In3Ga2Sb5 (C2), (100) surface, 5.0 Å film / DFT (PBEsol) / mean distance to the nearest neighbour 2.760 Å / distance between the film's outermost nuclei 3.183 Å / shortest distance between two atoms 2.687 Å
NbZrS2Te2 (P2/m), nanosheet, 2 layers / r2SCAN+D3(BJ) / mean distance to the nearest neighbour 2.605 Å / height between the outermost atoms 10.32 Å / mean spacing of the layers 6.492 Å
HfSn (R-3m), (11-20) slab, 8.0 Å film / DFT (PBEsol) / mean distance to the nearest neighbour 2.964 Å / distance between the film's outermost nuclei 6.504 Å / shortest distance between two atoms 2.859 Å
RuNi2Si6 (P-3m1), (10-10) slab, 10.0 Å film / DFT (PBEsol) / mean distance to the nearest neighbour 2.315 Å / distance between the film's outermost nuclei 8.679 Å / shortest distance between two atoms 2.223 Å
BeSiP2, thin film exposing the (11-20) face, about 11 Å thick (on the ordered crystal's own axes), with Sb for the outermost P / DFT (PBEsol) / mean distance to the nearest neighbour 2.172 Å / height between the outermost atoms 10.53 Å / distance from a replaced site to the nearest atom of the rest of the film 2.390 Å
L12 AuAg3 (Pm-3m), (111) slab, 9.6 Å film / DFT (PBE) / mean distance to the nearest neighbour 2.911 Å / distance between the film's outermost nuclei 7.149 Å / shortest distance between two atoms 2.905 Å
vacancy-ordered double perovskite Cs2PtBr6 (Fm-3m), (110) surface, 7.8 Å film / DFT (r2SCAN) / mean distance to the nearest neighbour 2.757 Å / distance between the film's outermost nuclei 7.167 Å / shortest distance between two atoms 2.480 Å
Na2La2Sb2O (Imm2), (100) slab, 9.4 Å film / DFT (PBE) / mean distance to the nearest neighbour 2.687 Å / distance between the film's outermost nuclei 7.363 Å / shortest distance between two atoms 2.187 Å
NiAgCu2 (P4mm), (110) slab, 5.7 Å film / DFT (r2SCAN) / mean distance to the nearest neighbour 2.448 Å / distance between the film's outermost nuclei 4.142 Å / shortest distance between two atoms 2.336 Å
InAl4P5 (R3m), (11-20) surface, 3.9 Å film / DFT (PBEsol) / mean distance to the nearest neighbour 2.317 Å / distance between the film's outermost nuclei 2.716 Å / shortest distance between two atoms 2.292 Å
InScO3 (R3c), (11-20) slab, 8.2 Å film / DFT (PBE) / mean distance to the nearest neighbour 2.058 Å / distance between the film's outermost nuclei 7.404 Å / shortest distance between two atoms 1.915 Å
VCo2NiSi2 (Pmn21), (100) surface, 7.3 Å film / DFT (PBE) / mean distance to the nearest neighbour 2.257 Å / shortest distance between two atoms 2.157 Å
PtCo2Si6 (Immm), (001) slab, 5.8 Å film / DFT (PBE) / mean distance to the nearest neighbour 2.295 Å / distance between the film's outermost nuclei 3.897 Å / shortest distance between two atoms 2.258 Å
tin (Sn) (Cmce), (001) slab, 9.7 Å film / DFT (PBE) / mean distance to the nearest neighbour 3.119 Å / distance between the film's outermost nuclei 8.089 Å / shortest distance between two atoms 3.112 Å
MnFe3 (C2/m), (010) slab, 4.8 Å film / DFT-LDA (remark: doubtful) / mean distance to the nearest neighbour 2.274 Å / distance between the film's outermost nuclei 3.291 Å / shortest distance between two atoms 2.257 Å
Fe3C2 (I4/mmm), (110) slab, 6.0 Å film / DFT (PBE) / mean distance to the nearest neighbour 1.878 Å / distance between the film's outermost nuclei 4.174 Å / shortest distance between two atoms 1.837 Å